- Ta3AlC2 (tantalum aluminum carbide) (space group P63/mmc, #194), +1% uniaxial strain along [0001]: r²SCAN lowest optical phonon at the zone centre (negative if imaginary) 48.85 cm⁻¹
- HfRu2B2 (hafnium ruthenium boride) (space group I4/mmm, #139), at 4 GPa: PET-MAD-S 1.6 (machine-learned potential) lowest optical phonon at the zone centre (negative if imaginary) 111.2 cm⁻¹
- CsRbTe (cesium rubidium telluride) (space group P4/nmm, #129), +3% biaxial strain in the (001) plane, other dimensions held: PBEsol lowest optical phonon at the zone centre (negative if imaginary) 35.31 cm⁻¹, mean electronic relative permittivity 3.542, long-wavelength refractive index (mean over directions) 1.882, birefringence (extraordinary less ordinary index) -0.006
- MnPtBr6 (space group R-3): PET-OMat-S (machine-learned potential) (remark: not the ground state) lowest optical phonon at the zone centre (negative if imaginary) 57.07 cm⁻¹
- Ag2BiBr3Cl3Na (space group P1, #1): PBEsol lowest optical phonon at the zone centre (negative if imaginary) 25.24 cm⁻¹, mean electronic relative permittivity 4.500, long-wavelength refractive index (mean over directions) 2.121
- Ni4N (tetranickel nitride) (space group Pm-3m, #221), -1.2% biaxial strain in the (001) plane: PBEsol lowest optical phonon at the zone centre (negative if imaginary) 67.44 cm⁻¹
- ordered BiOBr0.5I0.5 (space group P4mm, #99): PET-OMat-S+D3(BJ) (machine-learned potential) lowest optical phonon at the zone centre (negative if imaginary) 56.10 cm⁻¹
- C3Hf2NTa2 (space group Pmmm, #47): PBEsol lowest optical phonon at the zone centre (negative if imaginary) 111.2 cm⁻¹